{"formula": "Zn_Cu substitution at the (112)[1-10] STGB in θ-CuAl2", "case": "areal solute density 1.21 atoms/nm²", "xc": "DFT (r2SCAN)", "remark": "not checked against measurements; may include another fault beside the boundary; a lower structure may exist", "segregation energy from the same sort of site in bulk CuAl2 (negative if bound) (most stable site) [eV]": -0.15}